DFT results

compound & space group & functional & remark & magnetic moment per atom [μB/atom] \\
\hline
RaNiO3 & Pnma & r2SCAN+U & - & 0.00 \\
La2Pd5Au12 & R-3m & DFT (r2SCAN) & - & 0.00 \\
Zr₂HfC₂ & R3̄m & DFT (r2SCAN) & - & 0.00 \\
Sn₂Cd₂GeTe₃SeS & P3m1 & r2SCANh & - & 0.00 \\
PtIrBa₄ & R3̄m & DFT (r2SCAN) & - & 0.00 \\
ordered Mg₀.₂Cd₀.₈O & C2/m & hybrid DFT (HSE06) & - & 0.00 \\
HgCd2Zn2 & R-3m & r2SCAN+rVV10 & - & 0.00 \\
Hf2Si & I4/mcm & DFT (r2SCAN) & - & 0.00 \\
CaGd2BeAl2Si2O12 & I41/acd & DFT (r2SCAN) & the magnetic order is undecided & 0.00 \\
LiBO₂ & P2₁ & DFT (r2SCAN) & - & 0.00 \\
Nb₂LaB₆ & Cmmm & DFT (r2SCAN) & - & 0.00 \\
Ir₂OsNi₂ & C2/m & DFT (r2SCAN) & - & 0.00 \\